Calculated properties

According to DFT (r2SCAN), a neutral selenium vacancy (site 1 of 3) in Sc5GeSe5 [P-1] (simulation box of 33 atoms) has a density of states within about 0.4 eV of the Fermi level of 0.388 states/eV per atom.
At the rev-vdW-DF2 level, a neutral Ta-on-Ti antisite in Ti2TaMoS8 [Imm2] (24-atom cell) shows a density of states within about 0.4 eV of the Fermi level of 0.521 states/eV per atom.
At the hybrid DFT (HSE06) level, a neutral rhodium vacancy in Rh3HfB [Pm-3m] (relative to the pure elements, supercell of 35 atoms) (remark: doubtful: it includes the strain energy of another functional's geometry) shows a defect formation energy of 1.60 eV.
According to DFT (r2SCAN), a neutral aluminum vacancy in AlGaTi [I4_1/amd] (relative to the pure elements, supercell of 24 atoms) has a defect formation energy of 2.10 eV.
According to r²SCAN+rVV10, a copper substitutional on iron in InFe2Ba3O9 [P-3m1] (1/4 substitution) has a density of states within about 0.4 eV of the Fermi level of 0.322 states/eV per atom, a spin polarisation near the Fermi level of -16.80 %, a net spin moment of the cell of 11.48 μB and a largest spin moment on one atom of 2.773 μB.
At the HSE06+D3(BJ) level, In2Ga4Te3SSe2 [Cm] shows a calculated band gap of 1.83 eV.
At the HSEsol level, MoV2B6 [P6/mmm] shows a density of states within about 0.4 eV of the Fermi level of 0.285 states/eV per atom.
According to hybrid DFT (HSE06), In2AgAu6 [P4_2/mnm] (remark: doubtful: it includes the strain energy of another functional's geometry) has an energy of formation of -0.14 eV per atom.
At the r²SCAN+rVV10+SOC level, Ti2HfTe3 [P-62c] shows an energy of mixing from TiTe and HfTe in the P-6m2 structure of 13.71 meV/atom.
At the rev-vdW-DF2 level, an yttrium substitutional on barium (9-fold site) in Al5Ba5P [P-6m2] (1/15 substitution) (remark: doubtful: it includes the strain energy of another functional's geometry) shows a substitution energy of 0.48 eV.
According to MACE-MPA-0 (machine-learned potential), a phosphorus substitutional on boron in Fe7B3 [P6_3mc] (1/12 substitution) has a substitution energy of -0.01 eV.
At the BLYP level, Si substituting for N (next to 3 Mg and 2 Ta) in Mg2TaN3 [C2/c] (1 in 24) shows a net spin moment of the cell of 0.999 μB and a largest spin moment on one atom of 0.234 μB.
At the DFT (LDA) level, Sn2ZrS6 [P-31m] shows a calculated smallest direct gap of 0.636 eV.
According to rev-vdW-DF2, La4H8BrCl3 [Pm] has a mean electron mass of 3.03 electron masses.
According to hybrid DFT (HSE06), a neutral oxygen vacancy (next to 2 Mg, 1 Sn and 1 Zn) in ordered Mg1.5Zn0.5SnO4 [Imm2] (relative to the pure elements, supercell of 28 atoms) (remark: doubtful: it includes the strain energy of another functional's geometry) has a defect formation energy of 4.69 eV.
At the hybrid DFT (HSE06) level, P substituting for C (next to 3 Ta and 3 V) in Ta3V2C5 [C2/m] (1 in 15) shows a density of states within about 0.4 eV of the Fermi level of 0.223 states/eV per atom.
At the vdW-DF-cx level, YZrCu4Si4 [P4/mmm] (remark: doubtful: it includes the strain energy of another functional's geometry) shows an energy of formation of -0.56 eV per atom.
According to r²SCAN+rVV10, SbAsO3 [P2_1/c] (remark: doubtful: it includes the strain energy of another functional's geometry) has an energy of formation of -1.43 eV per atom.
According to DFT (r2SCAN), Ba substituting for Rb (next to 4 Au and 2 Br) in Rb3AuBr2 [I4/mmm] (1 in 15) has a calculated widest gap near the Fermi level of 3.038 eV and a calculated gap between filled and empty levels of 0.000 eV.
At the DFT (r2SCAN) level, an arsenic substitutional on germanium (9-fold site) in Pd2Sc3Ge4 [C2/m] (1/12 substitution) shows a density of states within about 0.4 eV of the Fermi level of 0.334 states/eV per atom.
According to TPSS, the ordered Ga0.5Al0.5Sb (110) surface [Pca2_1] (thickness t = 10.6 Å) has a calculated smallest direct gap of 0.438 eV.
At the hybrid DFT (HSE06) level, a neutral hydrogen interstitial defect in Zr3YN4 [Cmmm] (relative to the pure elements, supercell of 32 atoms) (remark: doubtful: it includes the strain energy of another functional's geometry) shows a defect formation energy of 1.14 eV.
At the DFT-PBEsol level, CsBr2F [P4/mmm] (remark: doubtful) shows a hole mass (harmonic mean over directions) of 1.870 m_e.
According to DFT (r2SCAN), a chromium substitutional on palladium (site 1 of 2) in NiPd3Se4 [P4_2/m] (1/12 substitution) (remark: doubtful: the average over energy may be far from the value at the Fermi level itself, and can even change the other way) has a density of states within about 0.4 eV of the Fermi level of 0.519 states/eV per atom and a spin polarisation near the Fermi level of 5.81 %.